Calculated properties

We ran a mean-field microkinetic model on optB88-vdW//rev-vdW-DF2 (worse than guessing on published processes) on the thermal ALD cycle MoCl4 / purge / CH3CH(CH3)OH / purge for Mo on Mo(110) (doses: 10 Pa for 2 s then 100 Pa for 10 s, with 5 s purges) (remark: this model missed its lab check; no growth of Mo, with solid MoCl2 favoured; that may be false, as this functional puts deposition too far uphill) and found that its net growth per cycle (GPC) of Mo at 100 °C is 0.00 atoms/nm² and its net growth per cycle (GPC) of Mo at 400 °C is 0.00 atoms/nm².
When the gas-phase reaction SbH2Cl → SbH + HCl is calculated with r2SCAN-D4//ωB97M-V (remark: not checked against measurements; the program warned about an electronic state; the products need a change of spin), the ΔH‡_298K for a single step is 198.2 kJ mol⁻¹.
We ran r²SCAN on an H on metal at an O vacancy holding two H (charge +2) in amorphous In-Ga-Zn oxide (In:Ga:Zn = 5:1:3) (remark: such values missed their lab check, which had only other elements; a learned potential made the glass; some sites include a lasting rearrangement of the glass) and found that its absolute ²H quadrupole coupling constant C_Q, averaged over 4 sites is 0.050 MHz, its smallest absolute ²H quadrupole coupling constant C_Q among 4 sites is 0.044 MHz, its unsigned quadrupolar coupling C_Q of the ²H nucleus, greatest value among 4 sites is 0.064 MHz and its ²H C_Q magnitude std. dev. (1σ, 4 sites) is 0.009 MHz.
We ran TASK on oxygen vacancy near the interface of silicon (001) with HfO2 (0.3 Å into the amorphous HfO2 from interface 1, the upper (001) face of Si against HfO2) (remark: one site in one model; one charge is only metastable; the defect moves or rebonds away from this site; a nearby site is lower; a lower structure may be missing; the same calculation in HSE06 missed its lab check) and found that its +2/0 trap level above the silicon valence band edge is -0.49 eV.
When the reaction Ru(C2H5)Cp(CO)2* → RuCp(CO)2* + C2H5* on Ru(0001) is calculated with optB88-vdW//rev-vdW-DF2 (remark: the same calculation in rev-vdW-DF2 missed its lab check), the barrier height from the adsorbed reactant to the transition state is 0.49 eV and the apparent activation energy relative to the gas-phase reactant is -2.15 eV.
When titanium-doped tetragonal-phase Hf0.5Zr0.5O2 (P42/nmc), doping level 6.25% of cation sites (epitaxially strained to the (001) plane of the polar phase at +1% biaxial strain, in its own lowest-energy orientation, single Hf15Zr15Ti2O64 SQS) is calculated with r2SCAN+rVV10 (remark: this method missed its lab check; the tetragonal cell is distorted, and is tetragonal only on average), the mean strain-clamped static permittivity, electronic plus ionic is 33.0, the static ε^S_33 in the film frame, with the fourfold axis in the film plane is 43.9, the lowest principal static dielectric constant at constant strain is 18.3, the intermediate principal value of the clamped static dielectric tensor is 36.4 and the largest principal low-frequency dielectric constant, clamped (fixed strain) is 44.3.
When an O atom (bonded to 2 Ga and 1 Zn; 3.40 Å from the defect) at an O vacancy (charge 0; the missing O was bonded to 1 In, 1 Ga and 1 Zn; nearest metals Zn at 1.7 Å, In at 2.0 Å, Ga at 2.6 Å, Zn at 3.2 Å and Ga at 3.6 Å) in amorphous In-Ga-Zn-O (In:Ga:Zn = 1:3:2) is calculated with LAK on r2SCAN geometries (remark: such values missed their lab check; a learned potential made the glass), the ¹⁷O C_Q is 3.49 MHz.
We ran optB88-vdW//rev-vdW-DF2 on *CH3C(O)O + *O → *CH2C(O)O + *OH on Rh(111) (remark: the same calculation in rev-vdW-DF2 missed its lab check) and found that its energy barrier measured from the isolated adsorbed reactants is 1.81 eV.